Calculations on Cl replacing S (site 1 of 3) in monoclinic titanium palladium sulfide (Ti4PdS8) (space group No. 12) (1/16 substitution) with r²SCAN+SOC (remark: doubtful: it includes the strain energy of another functional's geometry) yield an energy of substitution of -0.4 eV.

With r²SCAN+SOC, we obtain for Zr replacing Mo (site 1 of 3) in rhombohedral tungsten molybdenum nitride (WMo5N6) (space group No. 155) (1/20 substitution) (remark: doubtful: it includes the strain energy of another functional's geometry) an energy of substitution of -3.1 eV.

With AM05, we obtain for Y substituting for Ru in RuB2 (space group Pmmn) (1 in 8) (remark: doubtful: it includes the strain energy of another functional's geometry) an energy of substitution of 3.3 eV.

With DFT (PBEsol), we obtain for Mg replacing Mn in tetragonal yttrium manganese platinum silicide (Y2MnPt3Si4) (space group No. 115) (1/4 substitution) (remark: doubtful: the cells may be in different spin or electronic states, so their differences needn't come from the stated change) an energy of substitution of -0.3 eV.

Calculations on Ge substituting for Al in LiCuAl2Se4 (space group I-42m) (1 in 8) with HSE06 hybrid DFT (remark: doubtful: it includes the strain energy of another functional's geometry) yield an energy of substitution of 2.7 eV.

Calculations on Fe replacing Rh in tetragonal Mg-Rh-Cu compound Mg4RhCu3 (space group No. 123) (1/4 substitution) with MS-PBEl (remark: doubtful: it includes the strain energy of another functional's geometry) yield an energy of substitution of 1.8 eV.

With PET-OMat-S (machine-learned potential), we obtain for Ni replacing Au in trigonal AcAuAsH (space group No. 156) (1/8 substitution) an energy of substitution of -0.3 eV.

Calculations on Cu replacing Zn in cubic titanium zinc oxide (Ti3Zn2O) (space group No. 213) (1/8 substitution) with vdW-DF2 (remark: doubtful: it includes the strain energy of another functional's geometry) yield an energy of substitution of 0.2 eV.

Calculations on As substituting for Ge (next to 2 Ir and 2 Ni) in La2Ni3IrGe4 (space group Cmm2) (1 in 12) with r2SCAN meta-GGA yield an energy of substitution of -0.3 eV.

With revTPSS, we obtain for Se replacing O (site 2 of 3) in monoclinic barium tungsten oxide (space group No. 11) (1/16 substitution) (remark: doubtful: it includes the strain energy of another functional's geometry) an energy of substitution of 3.0 eV.

With r²SCAN+rVV10, we obtain for Mn replacing Ni (site 2 of 3) in tetragonal Hf-Pd-Ni-Al compound Hf2PdNi3Al2 (space group No. 115) (1/12 substitution) an energy of substitution of 0.9 eV.

With DFT-LDA, we obtain for Cl substituting for Te (site 3 of 7) in Cd2Hg3Zn2Te7 (space group Cm) (1 in 21) (remark: doubtful: it includes the strain energy of another functional's geometry) an energy of substitution of 0.3 eV.

Calculations on Cd substituting for In in HfPdAgIn (space group F-43m) (1 in 8) with vdW-DF (remark: doubtful: it includes the strain energy of another functional's geometry) yield an energy of substitution of -0.1 eV.

With r2SCAN meta-GGA, we obtain for O replacing N in monoclinic magnesium cobalt nickel nitride (MgCoNi2N) (space group No. 10) (1/6 substitution) an energy of substitution of -0.4 eV.

Calculations on Al replacing In in Bi2Te3-type diindium tritelluride (1/14 substitution) with rVV10 yield an energy of substitution of -0.1 eV.

Calculations on As replacing S (site 2 of 2) in trigonal TiSn4S2Se8 (space group No. 156) (1/6 substitution) with PET-MAD-S 1.6+D3(BJ) (machine-learned potential) yield an energy of substitution of 2.0 eV.